Relaxed structures from a DFT study of Zr on Al's site next to Zr on Al's site in Al2O3 (R-3c)

They can include metastable forms, forms that only their symmetry keeps from distorting, and reference structures, such as a clean host or a free molecule. Many lattices were held, and may come from another functional. Learned potentials proposed many of the starting structures, and made any amorphous part.

A supercell with the defect (74 Al, 114 O and 2 Zr atoms, charge -2), relaxed in r2SCAN:
190
Lattice="4.7596 10.9917 -4.3321 7.1393 -9.6178 -4.3321 -11.8989 -1.374 -4.3321" pbc="T T T"
Al 0.007 -0.025 -11.129
Al 0.028 -2.792 -10.64
Al -2.361 1.362 -10.574
Al 2.389 1.376 -10.605
O -0.668 -1.309 -9.913
O -3.118 -5.397 -9.757
O -0.907 -4.172 -9.818
O -3.088 -2.891 -9.819
O 1.667 -2.87 -9.765
O 4.04 -1.264 -9.75
O -3.309 -0.015 -9.771
O 1.509 -0.019 -9.778
O -0.66 1.282 -9.831
O 1.669 2.858 -9.756
O -0.911 4.137 -9.795
O 6.203 0.011 -9.724
O 4.022 1.265 -9.743
O -3.103 2.839 -9.724
O -3.12 5.365 -9.74
Al -2.292 -1.43 -9.023
Al -4.763 -5.5 -8.902
Al -0.002 -5.493 -8.911
Al 2.411 -1.401 -8.907
Al 7.139 -1.37 -8.905
Al -4.797 2.732 -8.895
Al 4.746 2.748 -8.889
Al 0.023 2.77 -8.934
Al -2.4 6.852 -8.907
Al -2.38 -4.157 -8.456
Al 0.122 0.003 -8.52
Al -4.759 -8.247 -8.424
Al 2.383 -4.125 -8.417
Al -4.754 -0.048 -8.408
Al 4.765 0.005 -8.413
Al 9.521 -0.005 -8.439
Al -2.367 4.113 -8.416
Al 2.4 4.14 -8.422
Al -4.746 8.243 -8.439
O -1.481 -0.231 -7.943
O -3.971 -1.544 -7.769
O -1.546 -2.748 -7.746
O -1.287 2.889 -7.669
O -3.823 -9.629 -7.605
O -6.411 -8.358 -7.582
O -1.661 -8.354 -7.579
O -4.026 -6.774 -7.585
O 0.714 -6.749 -7.564
O -6.225 -5.505 -7.599
O -1.463 -5.515 -7.591
O -4.032 -4.272 -7.588
O 0.739 -4.246 -7.586
O 5.498 -4.221 -7.572
O -6.44 -2.654 -7.576
O 3.136 -2.64 -7.594
O 7.863 -2.639 -7.594
O 0.979 -1.392 -7.616
O 5.682 -1.377 -7.585
O 10.449 -1.397 -7.633
O -6.437 -0.128 -7.585
O 3.127 -0.11 -7.577
O 7.868 -0.11 -7.59
O -4.285 1.507 -7.613
O 0.766 1.48 -7.597
O 5.481 1.49 -7.586
O 10.247 1.483 -7.603
O 8.063 2.747 -7.571
O -6.291 2.797 -7.563
O 3.31 2.753 -7.583
O -4.025 4.007 -7.57
O 5.478 4.025 -7.57
O 0.805 4.052 -7.564
O -6.393 5.607 -7.605
O -1.654 5.619 -7.578
O 3.12 5.627 -7.588
O -3.838 6.865 -7.586
O -6.385 8.123 -7.639
O -1.668 8.133 -7.573
O -4.022 9.727 -7.586
O 3.287 -5.446 -7.51
O 0.911 6.855 -7.534
Al 0.013 -2.753 -6.769
Al 9.521 -2.751 -6.768
Al -7.129 -6.875 -6.731
Al -2.387 -6.869 -6.736
Al 2.351 -6.826 -6.688
Al -4.782 -2.793 -6.733
Al 4.766 -2.744 -6.734
Zr -2.368 1.227 -6.708
Al -7.138 1.378 -6.742
Al 2.389 1.375 -6.731
Al 7.131 1.379 -6.729
Al -4.745 5.486 -6.738
Al 0.001 5.494 -6.733
Al 4.758 5.506 -6.74
Al -2.389 9.616 -6.724
Al -4.76 -5.494 -6.263
Al -0.014 -5.486 -6.259
Al -7.148 -1.375 -6.265
Al 2.379 -1.378 -6.255
Al 7.138 -1.369 -6.262
Zr -2.392 -1.228 -6.29
Al -9.525 2.744 -6.263
Al 0.022 2.793 -6.264
Al 4.755 2.754 -6.257
Al -2.373 6.869 -6.261
Al 2.369 6.875 -6.265
Al 7.141 6.86 -6.257
Al 2.373 -9.592 -6.2
Al 4.758 -5.493 -6.228
Al -4.772 2.753 -6.228
O 6.371 0.112 -5.464
O 6.389 2.639 -5.45
O 4.031 -9.727 -5.393
O 1.625 -8.123 -5.358
O 6.411 -8.133 -5.407
O -0.921 -6.865 -5.411
O 3.83 -6.847 -5.364
O -3.106 -5.618 -5.419
O 1.633 -5.607 -5.392
O 6.415 -5.606 -5.402
O -5.564 -4.052 -5.433
O -0.734 -4.007 -5.427
O 4.051 -4.008 -5.396
O -8.069 -2.753 -5.413
O 1.531 -2.796 -5.434
O 6.225 -2.743 -5.416
O -10.241 -1.491 -5.41
O -5.526 -1.48 -5.4
O -0.475 -1.507 -5.384
O 4.032 -1.488 -5.418
O -7.886 0.109 -5.419
O 1.678 0.128 -5.412
O -10.441 1.377 -5.412
O -5.739 1.392 -5.381
O 3.843 1.381 -5.413
O -7.895 2.64 -5.403
O 1.68 2.654 -5.422
O -5.498 4.246 -5.41
O 4.022 4.243 -5.424
O -0.728 4.272 -5.408
O -3.297 5.514 -5.406
O 1.465 5.505 -5.398
O 6.212 5.494 -5.415
O -0.733 6.774 -5.412
O 4.031 6.765 -5.432
O 6.421 8.341 -5.427
O 1.652 8.358 -5.414
O 3.836 9.618 -5.426
O -3.473 -2.889 -5.328
O -3.214 2.748 -5.251
O -0.788 1.543 -5.229
O -3.279 0.231 -5.054
Al 4.758 -8.239 -4.557
Al -2.392 -4.113 -4.581
Al 2.397 -4.133 -4.567
Al -9.524 -0.005 -4.584
Al -0.005 0.047 -4.588
Al 4.757 -0.002 -4.577
Al 2.382 4.125 -4.575
Al 4.767 8.252 -4.603
Al -4.881 -0.004 -4.477
Al -2.38 4.157 -4.541
Al 2.372 -6.878 -4.062
Al -4.783 -2.77 -4.062
Al 4.758 -2.751 -4.089
Al 0.037 -2.732 -4.102
Al -7.171 1.4 -4.09
Al 2.383 1.376 -4.088
Al 0.004 5.5 -4.095
Al 4.742 5.507 -4.097
Al -2.468 1.429 -3.974
O -1.657 -2.839 -3.273
O 3.296 -0.007 -3.251
O 3.089 5.382 -3.269
O 3.108 -5.391 -3.233
O 0.927 -4.12 -3.249
O 3.117 -2.869 -3.241
O -4.099 -1.282 -3.165
O 0.751 -1.264 -3.215
O -6.269 0.019 -3.218
O -1.451 0.015 -3.226
O 0.768 1.261 -3.2
O -1.671 2.891 -3.178
O 3.107 2.862 -3.246
O 0.914 4.117 -3.249
O -4.091 1.309 -3.084
Al -2.399 -1.362 -2.423
Al 2.384 -1.38 -2.408
Al 0.001 2.743 -2.402
Al 0.009 -0.005 -1.936
